Simulation summary

With rev-vdW-DF2, we obtain for the dissociation step *CHCCO → *CHC + *CO on the (100) facet of Rh (remark: this method missed its lab check) a barrier height from the adsorbed reactant to the transition state of 0.43 eV.
With rev-vdW-DF2, we obtain for the reaction SiCl2I2* → SiCl2I* + I* on Si-terminated Mo5Si3(110) (remark: DFT didn't follow the whole path) a silicon-iodine distance in the activated complex (bond being broken) of 2.89 Å, a ν_imag of the transition state (magnitude, slab frozen) of 43 cm-1, a net atomic Bader charges summed over the adsorbate in the transition state of -0.29 e and an E_ZPE(TS) − E_ZPE(IS) of -0.01 eV.
With r²SCAN with semicore states, we obtain for the 12 Ga atoms in amorphous gallium-zinc oxide (1:5 Ga:Zn) (pristine, quenched model 3) (remark: such values missed their lab check; a learned potential made the glass) an absolute gallium-71 quadrupolar coupling C_Q averaged over all gallium atoms of 15.6 MHz and a mean absolute ⁷¹Ga quadrupolar coupling constant C_Q over the 11 sites coordinated by 4 O atoms of 16.2 MHz.
Calculations on Sc/Mo co-substituted Pca2₁ HfO2 (Sc on 6.25% of cation sites, Mo on 3.12% of cation sites) (zero stress, single Hf29Sc2MoO64 SQS, homogeneous polarization switching via Pbcm, O ions crossing the cation planes) with r²SCAN+rVV10 (remark: this method missed its lab check; real films switch at far lower fields) yield an intrinsic coercive field from the maximum slope of the switching path, forward of 17.4 MV/cm and a backward-switching intrinsic Ec, from the steepest gradient of the energy–polarization path of 17.4 MV/cm.
Calculations on the surface dissociation step Al(CH3)2ClF* + * → Al(CH3)2Cl* + F* on Al/Ru-terminated RuAl(110) with harmonic transition-state theory on RPBE//rev-vdW-DF2 (remark: an adsorbate has partly split; only an estimate, as no saddle converged) yield a decadic logarithm of the forward rate coefficient in s⁻¹ at 200 °C of 7.1, a decadic logarithm of the forward rate coefficient in s⁻¹ at 300 °C of 8.3 and a decadic logarithm of the forward rate coefficient in s⁻¹ at 400 °C of 9.1.
With PBEsol (partly with r²SCAN force constants) + T-matrix and Boltzmann transport, we obtain for a cobalt substitutional on hafnium (Co_{Hf}) in monoclinic hafnium oxide (orientation-averaged, defect charge -2, spin moment 3 μB, concentration 1·10²⁰ cm⁻³, neglecting scattering by free electrons and holes) (remark: the same calculation in r2SCAN missed its lab check on dopants that give free carriers; the defect's scattering is probably a little low; leaves out scattering by the defect's spin or reorientation; the host's anharmonic force constants fit less well than usual) a κL (300 K, defect IFC perturbation only) of 10.1 W m⁻¹ K⁻¹.
With rev-vdW-DF2, we obtain for the reaction AlCl3* → AlCl2* + Cl* on Al-terminated θ-CuAl2(001) precovered with 3.8 (Cp) per nm² (1.83 nm² cell) (remark: this method missed its lab check on clean surfaces' barriers; the surface itself rearranges; the layer rearranges into a higher form than its reference, and a lower one may exist; the search may have missed a lower arrangement of the layer; only an estimate, as no saddle converged; it binds differently on the clean surface; the clean surface's cell may differ in width) a ΔΔE_TS (covered − clean, each vs. gas phase) of 1.68 eV.
Calculations on the etch step (*O)2SiF2 + HF(g) + H2O(g) → (*O)SiF3 + *OH + H2O(g) (HF breaking the Si-O back bond, with H2O as the proton's relay; once the site has reacted with 1 HF) on amorphous SiO2 with 1.4 free OH per nm² (at the Si that starts bonded to F at 1.58, F at 1.58, O at 1.59 and O at 1.61 Å, whose 1.61 Å bond breaks, 1.45 nm² cell) with HSE06-D3(BJ)//r²SCAN+rVV10 (remark: r2SCAN+rVV10 missed its lab check on barriers; one patch of a glass that a learned potential made; one site of one small amorphous model; the surface is metastable, as it has a lower form) yield an E(TS) − E(adsorbed reactants) of 1.17 eV, a barrier height relative to the separated reactants of -0.04 eV and a reverse barrier height measured from the adsorbed product state of 1.32 eV.